rSCAN predicts that SrSnV<sub>2</sub>O<sub>8</sub> (P-3m1, trigonal) (remark: doubtful: it includes the strain energy of another functional's geometry) has a formation enthalpy of -2.6 eV per atom.
PBEsol predicts that ordered Ga<sub>0.25</sub>Al<sub>0.75</sub>Sb<sub>0.25</sub>As<sub>0.75</sub> (P3m1, trigonal) has a formation enthalpy of -0.3 eV per atom.
HSE06 gives CuNiSn4 (R-3m) a formation enthalpy of -0.1 eV per atom.
SG4 gives Al<sub>6</sub>N<sub>3</sub>PAs<sub>2</sub> (P31m, trigonal) a formation enthalpy of -0.5 eV per atom.
r²SCAN+SOC gives PdIn<sub>2</sub> (Fm-3m, cubic) a formation enthalpy of -0.5 eV per atom.
r²SCAN gives ordered ZnSn<sub>0.5</sub>Ge<sub>0.5</sub>Bi<sub>2</sub> (I-4, tetragonal) a formation enthalpy of 0.1 eV per atom.
HSE06 gives ScZrPd<sub>6</sub> (P4/mmm, tetragonal) (remark: doubtful: it includes the strain energy of another functional's geometry) a formation enthalpy of -1.1 eV per atom.
WC predicts that Ta<sub>3</sub>MoGeP<sub>3</sub> (Amm2, orthorhombic) (remark: doubtful: it includes the strain energy of another functional's geometry) has a formation enthalpy of -0.7 eV per atom.
optB86b-vdW predicts that Ba2Bi2O2S3 (C2/m) (remark: doubtful: it includes the strain energy of another functional's geometry) has a formation enthalpy of -1.7 eV per atom.
LDA predicts that TiVInC (P-3m1, trigonal) (remark: doubtful: it includes the strain energy of another functional's geometry) has a formation enthalpy of -0.6 eV per atom.
r²SCAN gives B<sub>7</sub>N<sub>4</sub>P<sub>3</sub> (I-4m2, tetragonal) a formation enthalpy of -0.5 eV per atom.
PET-OMat-S (machine-learned potential) predicts that SrPbSSe (P4/mmm) has a formation enthalpy of -1.3 eV per atom.
LAK gives Rb<sub>2</sub>Pt (Fm-3m, cubic) a formation enthalpy of -0.3 eV per atom.
r²SCAN predicts that Sn<sub>3</sub>PtO<sub>8</sub> (Immm, orthorhombic) has a formation enthalpy of -1.6 eV per atom.
LDA gives KLiMgSe2 (I-4m2) (remark: doubtful: it includes the strain energy of another functional's geometry) a formation enthalpy of -1.3 eV per atom.
PBEsol predicts that YCuOS (R-3m) has a formation enthalpy of -2.1 eV per atom.